Computed values

According to r2SCAN meta-GGA, vacancy-mediated niobium diffusion in dinickel silicide [Pnma, #62] (on Ni's site, paired with a vacancy of Ni, axes b < a < c) (remark: not checked against measurements; activation energies built on it missed their lab check) has a diffusion barrier along [010] of 1.85 eV, an upper bound on the 3D migration barrier of 2.13 eV and a peak energy of the highest impurity–vacancy exchange step, measured from the most strongly bound impurity–vacancy pair of 1.28 eV. According to r2SCAN meta-GGA, interstitial sodium (Naᵢ) diffusion in vanadium mononitride [P6̄m2, #187] (remark: not checked against measurements; a structure wasn't relaxed in its final electronic state) has a diffusion barrier along [001] of 0.74 eV, an activation energy for migration in three dimensions of 0.93 eV and a solution energy at the highest saddle point, relative to bulk Na of 12.14 eV.